Calculated properties

atomic chlorine adsorbed on molybdenum (110) with boron preadsorbed at 23.2 atoms/nm², surface cell area 1.12 nm² by rev-vdW-DF2 (remark: this method missed its lab check on clean surfaces) => adsorption energy (negative if bound) -3.32 eV, change in adsorption energy from the clean surface (positive if weaker) 1.10 eV
Si(OEt)4 adsorbed on amorphous SiO2 with 4.1 Si-CH3 per nm², intact molecule, surface coverage 0.69 nm^-2 by r²SCAN+rVV10 (remark: not checked against measurements; one small patch, and a learned potential made the glass) => adsorption energy (negative if bound) -0.78 eV
GeH4 adsorbed on bare Si(100), with buckled dimers (p(2×2)), coverage 0.85 per nm², intact by HSE06-D3//r²SCAN+rVV10 (remark: the same calculation in r2SCAN+rVV10 missed its lab check; at best metastable, as a reacted form is lower in r2SCAN+rVV10) => adsorption energy (negative if bound) -0.60 eV
CO adsorbed on the clean Ru(0001) surface, intact molecule, surface coverage 0.99 nm^-2 by RPBE (remark: the same calculation in r2SCAN+rVV10 missed its lab check) => adsorption energy (negative if bound) -1.68 eV
CF2 adsorbed on bare α-Al2O3(0001), coverage 0.73 per nm², intact by ωB97M-V//r²SCAN+rVV10 (remark: not checked against measurements; at best metastable, as a reacted form is lower in r2SCAN+rVV10) => adsorption energy (negative if bound) -1.07 eV
BH2OC(CF3)(CHC(CF3)(O)) on Cu(111) by RPBE//rev-vdW-DF2 (remark: the same calculation in rev-vdW-DF2 missed its lab check; some starts fell apart, so it may be short-lived) => adsorption energy (negative if bound) 1.78 eV, formation energy (against BH3(g), H2O(g), CH4(g), HF(g) and H2(g)) 11.82 eV
atomic O adsorbed on fluorinated monoclinic HfO2(001), with 7.6 bridging F per nm², coverage 0.95 per nm² by rev-vdW-DF2//r²SCAN+rVV10 (remark: not checked against measurements; one of several forms of this termination; the surface is metastable, as it has a lower form) => adsorption energy (negative if bound) -2.26 eV, adsorption energy (against half a free O2 molecule) 0.82 eV
HfCp(NMe2)3 adsorbed on amorphous Si3N4 with 4.3 NH2 and 4.3 NH per nm², intact molecule, surface coverage 0.86 nm^-2 by HSE06-D3//r²SCAN+rVV10 (remark: not checked against measurements; one small patch, and a learned potential made the glass; the surface is metastable, as it has a lower form) => adsorption energy (negative if bound) -1.15 eV
HfCl4 adsorption on diamond(100)-(2 × 1) with both dimer atoms each bearing one H, intact molecule, surface coverage 0.99 nm^-2 by ωB97M-V//r²SCAN+rVV10 (remark: not checked against measurements) => adsorption energy (negative if bound) -0.47 eV